clean TiN (100) facet, reaction MoO2Cl2 → MoO2Cl* + Cl* at a full inhibitor layer of butyltrihydroxysilane (bound by Si(nBu)(OH)3 → SiC4H11O3* + ½ H2; 5.6 per nm²), less one molecule per cell,, slab cell with a surface area of 1.78 nm² by r²SCAN+rVV10 (remark: not checked against measurements; from a constrained structure, not a true saddle) -> transition-state energy relative to the separated reactants -0.28 eV, energy barrier with respect to the adsorbed state 0.91 eV, transition-state energy difference between the inhibited and uninhibited surfaces (inhibited − uninhibited, each at its best site) 3.68 eV
step NbCl$_5$* + Si* → NbCl$_4$* + SiCl* on NbSi$_2$(10-12) with Si termination by harmonic transition-state theory on RPBE//rev-vdW-DF2 (remark: the saddle has no imaginary mode on a rigid slab) -> base-10 logarithm of the per-site forward rate constant in s⁻¹ at 200 °C and unit coverages -2.7, base-10 logarithm of the per-site forward rate constant in s⁻¹ at 300 °C and unit coverages -0.1, base-10 logarithm of the per-site forward rate constant in s⁻¹ at 400 °C and unit coverages 1.7, log10 k$_b$ (s⁻¹ per site, unit coverages) at 300 °C -6.9
Ru (0001), bare, reaction HfCp(NMe2)3 → C11H22HfN3* + H* (by C-H scission; HfCp(NMe2)3 = (cyclopentadienyl)tris(dimethylamido)hafnium) at a full inhibitor layer of C6H6 (bound by C6H6 → C6H6*; 2.5 per nm²), slab cell with a surface area of 1.57 nm² by r²SCAN+rVV10 (remark: not checked against measurements; the inhibitors move aside, over an unknown barrier) -> transition-state energy relative to the separated reactants 1.01 eV, energy barrier with respect to the adsorbed state 1.83 eV, transition-state energy difference between the inhibited and uninhibited surfaces (inhibited − uninhibited, each at its best site) 4.06 eV
W (110), bare, inhibitor layer of butylamine (bound by BuNH2 → C4H10N* + ½ H2), slab cell with a surface area of 1.48 nm² by r²SCAN+rVV10 (remark: this method missed its lab check on layers' densities and losses; this form may be reached only by further steps) -> coverage-dependent reaction energy per added molecule (0 to 0.7 molecules per nm²) -1.80 eV, coverage-dependent reaction energy per added molecule (0.7 to 1.3 molecules per nm²) -1.77 eV, coverage-dependent reaction energy per added molecule (1.3 to 2 molecules per nm²) -1.75 eV, coverage-dependent reaction energy per added molecule (2 to 2.7 molecules per nm²) -1.77 eV, coverage-dependent reaction energy per added molecule (2.7 to 3.4 molecules per nm²) -1.66 eV, coverage-dependent reaction energy per added molecule (3.4 to 4 molecules per nm²) -1.81 eV